Within r2SCAN meta-GGA, orthorhombic Fe₁₀Er₉Ge₁₀ in Immm, No. 71 (remark: 4f moments left out) is found to have a net magnetic moment μ of 0.00 μ_B/atom.
Within Boltzmann equation in r2SCAN, with Ag's mass set to 63.5, tetragonal GaZn₂AgSe₄ in I-42m, No. 121 (temperature: 300, mass of: Ag, mass: 63.5) is found to have a share of κ_lat due to interband phonon tunnelling at 300 K (r2SCAN, Boltzmann equation, mass substitution on one element) of 3.61 %, a four-phonon contribution to the total scattering rate of heat-carrying phonons at 300 K with one element's mass modified (BTE, r2SCAN) of 21.6 %, a phonon mean free path at 50% cumulative lattice thermal conductivity at 300 K (BTE, r2SCAN, one element's mass changed) of 70.6 nm, an a-axis lattice thermal conductivity κ_lat at 300 K with mass substitution on one element (r2SCAN, phonon BTE) of 4.03 W/mK, a κl,b (300 K, BTE, r2SCAN, mass substitution on one element) of 4.03 W/mK and a r²SCAN Boltzmann transport lattice thermal conductivity κ_lat along c at 300 K with an artificial mass for one element of 3.82 W/mK.
Within r2SCAN meta-GGA, rhombohedral Sc₃C in R-3m, No. 166 is found to have a mass density of 3.05 g/cc, a decomposition energy ΔEd (compound minus competing phases) of 78 meV atom⁻¹, a cohesive energy per atom of 5.28 eV/atom and an electronic DOS g(EF) of 0.72 per eV per atom.
Within r2SCAN+U, rhombohedral Fe₂MgCu₃O₈ in R-3m, No. 166 is found to have a formation enthalpy of -1.34 eV/atom.